Calculated properties

We ran DFT (PBE) on Cr replacing Ni (Cr_Ni) in AlNi2O4 (space group I41/amd) (1 in 8) (remark: not the ground state) and found that its lattice parameter a is 5.763 angstrom, its unit-cell parameter c is 8.256 angstrom, its mean dopant-site bond length (CN = 6) is 1.977 angstrom and its volume change per atom is 0.506 %.

When Ga2Al2GeO8 (space group C2/m) is calculated with DFT (PBE), the lattice parameter a is 12.24 angstrom, the b is 3.005 angstrom and the unit-cell parameter c is 9.381 angstrom.